Computed values

AlAsInP (R3m), +1.6% biaxial strain in the (11-20) plane
functional: r²SCAN
remark: doubtful: it includes the strain energy of another functional's geometry
energy relative to the unstrained cell: 11.81 meV/atom

CrCs2F6Rb (Fm-3m)
functional: r²SCAN
net moment: 0.30 μB per atom

SiO2 (silicon(IV) oxide) (P6222)
functional: GGA-PBEsol
remark: doubtful
hole mass (harmonic mean over directions): 2.634 m_e

GaInSb2 (P3m1)
functional: SevenNet-l3i5+D3(BJ) (machine-learned potential)
lowest optical phonon at the zone centre (negative if imaginary): 33.56 cm⁻¹